Crystal & System & Theory & Remark & Log10 of the reaction probability per collision from the gas (300 °C, if the layer doesn't block it) \\
\hline
dissociation of adsorbed Ru(acac)2(CO)$_2$ into Ru(CH$_3$C(O)CHC(CH$_2$)O)(acac)(CO)$_2$* and H* over Ru(0001) at a precoverage of 5.7 NH per nm² & 1.59 nm² cell, acac: acetylacetonate & harmonic transition-state theory on optB88-vdW//rev-vdW-DF2 & the same calculation in rev-vdW-DF2 missed its lab check on clean surfaces' barriers; any barrier to entering the layer is left out; may be too fast, as any rise to the separated fragments isn't counted & 0.0 \\